{"formula": "Ca2Ir2O5", "sg": "P4/mmm", "xc": "PBEsol", "theoretical density [g/cm^3]": 7.775, "mean nearest-neighbour (NN) spacing [Å]": 2.112, "a-axis length [Å]": 5.523, "lattice parameter c [Å]": 3.813, "average Ca-site bond length (10 nearest neighbors) [Å]": 2.736}
{"formula": "GaInPSb", "sg": "R3m", "case": "-0.8% strain applied along the [0001] axis", "xc": "PBEsol", "lowest optical phonon frequency at Γ (imaginary shown as negative) [cm^-1]": 45.06}
{"formula": "TaWTe4", "case": "2D sheet, biaxially strained in plane by +1%", "xc": "MS2", "work function [eV]": 5.08}
{"formula": "wurtzite BAs", "sg": "P63mc", "case": "+2% biaxial strain in the (0001) plane", "xc": "PBE", "out-of-plane strain normal to (0001) [%]": -0.237}
{"formula": "Al3Ag", "sg": "Pm-3m", "xc": "PBE", "bulk modulus [GPa]": 81}
{"formula": "PtNi5Ge2Si4", "sg": "Pm", "xc": "SCAN", "remark": "doubtful: it includes the strain energy of another functional's geometry", "enthalpy of formation [eV per atom]": -0.40}
{"formula": "Zr2V12GaPb11", "sg": "P-6m2", "xc": "PBE", "enthalpy of formation [eV per atom]": 0.14}
{"formula": "21R-SiC", "case": "+2.4% biaxial strain parallel to (0001)", "xc": "PET-OMat-S (machine-learned potential)", "energy relative to the unstrained structure [meV per atom]": 20.09, "mean in-plane stress σ∥ (positive = tensile) [GPa]": 12.16}
{"formula": "Ge2S3Se", "sg": "P3m1", "case": "at 1 GPa", "xc": "PBE+D3(BJ)", "V/N [Å3/atom]": 19.4}
{"formula": "Sn5MgO6", "sg": "P4mm", "case": "+2.25% biaxial strain in the (001) plane", "xc": "r2SCAN+D3(BJ)", "theoretical band-gap energy [eV]": 0.92}
{"formula": "Mn6ZnSnC2", "sg": "P4/mmm", "xc": "MACE-MPA-0 (machine-learned potential)", "V/N [Å3/atom]": 12.0}
{"formula": "Al4Sb3As", "sg": "P-43m", "xc": "PET-OMat-S (machine-learned potential)", "V/N [Å3/atom]": 28.5}
{"formula": "CaHgGeSe3", "sg": "P-6", "xc": "PBE", "V/N [Å3/atom]": 32.6}
{"formula": "Be3La2P4", "sg": "P-6m2", "xc": "PET-OMAD-S (machine-learned potential)", "V/N [Å3/atom]": 21.7}
{"formula": "PdS2", "sg": "Pbca", "case": "+2% biaxial strain parallel to (001)", "xc": "PBE+D3(BJ)", "remark": "doubtful", "energy relative to the unstrained structure [meV per atom]": 5.354}
{"formula": "FeBi2SnO6", "sg": "Cm", "xc": "HSE06", "remark": "not the ground state", "maximum local spin moment [μB]": 3.348}
{"formula": "V5B2Si T2 phase", "case": "-1.2% strain applied along the [100] axis", "xc": "r2SCAN", "mean density of states in a window of roughly ±0.4 eV centred on EF [states/eV per atom]": 0.425, "energy relative to the unstrained structure [meV per atom]": 2.391, "tension-positive uniaxial stress [GPa]": -5.764}
{"formula": "Ti2CN", "sg": "R-3m", "case": "+2% biaxial strain parallel to (0001)", "xc": "TPSS", "mean density of states in a window of roughly ±0.2 eV centred on EF [states/eV per atom]": 0.333, "mean carrier speed at the Fermi energy [10⁵ m/s]": 5.846}
{"formula": "Ga4TeSeS2", "sg": "Fmm2", "case": "-1.5% strain applied along the [001] axis", "xc": "PET-OMAD-S (machine-learned potential)", "V/N [Å3/atom]": 22.5}
{"formula": "KLaNb2O6", "sg": "P4/mmm", "case": "+1.8% [001]/[100] shear strain", "xc": "r2SCAN", "mean nearest-neighbour (NN) spacing [Å]": 2.168, "smallest first-neighbour distance of niobium [Å]": 1.986, "maximum first-shell Nb–neighbour separation r_max [Å]": 2.032}
{"formula": "ErNbMo4", "sg": "F-43m", "case": "+2% uniaxial strain along [110]", "xc": "SevenNet-l3i5 (machine-learned potential)", "V/N [Å3/atom]": 18.2}
{"formula": "Ga4PAs2Sb", "sg": "Amm2", "case": "-1% strain applied along the [010] axis", "xc": "PET-MAD-S 1.6 (machine-learned potential)", "V/N [Å3/atom]": 23.5}
{"formula": "Cr3C2N", "sg": "P-62m", "case": "-1.6% biaxial strain parallel to (0001)", "xc": "PBE", "remark": "doubtful", "mean density of states in a window of roughly ±0.2 eV centred on EF [states/eV per atom]": 0.407, "energy relative to the unstrained structure [meV per atom]": 10.69, "mean in-plane stress σ∥ (positive = tensile) [GPa]": -12.65}
{"formula": "SbVN2Cl2", "case": "2D sheet, biaxially strained in plane by -1.6%", "xc": "PBEsol", "mean density of states in a window of roughly ±0.2 eV centred on EF [states/eV per atom]": 0.405, "energy relative to the unstrained structure [meV per atom]": 4.129}
{"formula": "BiRuLa2O6", "sg": "R3", "case": "at 10 GPa", "xc": "vdW-DF-C09", "V/N [Å3/atom]": 13.5}
{"formula": "LaNi2BiSi", "sg": "I4mm", "case": "using the LaNi2SnSi cell parameters", "xc": "PBEsol", "mean density of states in a window of roughly ±0.2 eV centred on EF [states/eV per atom]": 0.521}
{"formula": "Sr2HfRuO6", "sg": "I4/m", "case": "-1% biaxial strain parallel to (100)", "xc": "MACE-MPA-0 (machine-learned potential)", "V/N [Å3/atom]": 13.1}
{"formula": "In2Si2O7", "sg": "Fd-3m", "case": "at 6 GPa", "xc": "PBEsol", "CBM effective mass [m_e]": 0.29}
{"formula": "ZrSe2", "sg": "P-3m1", "case": "-4.5% strain applied along the [11-20] axis", "xc": "PBE+rVV10L", "energy relative to the unstrained structure [meV per atom]": 16.86, "tension-positive uniaxial stress [GPa]": -4.530}
{"formula": "NiPd", "sg": "P-6m2", "xc": "EAM (force field)", "C44 [GPa]": 34.74, "Poisson's ratio (Voigt–Reuss–Hill average)": 0.363, "vL (polycrystal) [km s⁻¹]": 4.541, "transverse elastic wave velocity in the polycrystal [km s⁻¹]": 2.103, "Debye temperature from elastic constants [K]": 297.9}
{"formula": "CaAg3", "sg": "I4/mmm", "xc": "r2SCAN", "mean density of states in a window of roughly ±0.2 eV centred on EF [states/eV per atom]": 0.374, "mean carrier speed at the Fermi energy [10⁵ m/s]": 9.190}
{"formula": "CaTlScN2", "sg": "R3m", "xc": "PBE", "remark": "doubtful: it includes the strain energy of another functional's geometry", "enthalpy of formation [eV per atom]": -0.76}